DFT results

| compound | symmetry | method | remark | energy relative to the P21/c structure [meV/atom] |
|---|---|---|---|---|
| AuS | C2/m | N12-SX | doubtful: it includes the strain energy of another functional's geometry | -73.93 |
| PtSe2 | Pa-3 | PET-OMAD-S (machine-learned potential) | doubtful: it includes the strain energy of another functional's geometry | 57.49 |
| SiSe2 | Pa-3 | SevenNet-0 (machine-learned potential) | doubtful: it includes the strain energy of another functional's geometry | 492.6 |
| SmS2 | Pbcm | PET-OMat-S (machine-learned potential) | doubtful: it includes the strain energy of another functional's geometry | 52.17 |
| Cl | C2/m | rev-vdW-DF2 | - | 11.71 |
| HfCs2O3 | Cmcm | HSE06 | doubtful: it includes the strain energy of another functional's geometry | -78.22 |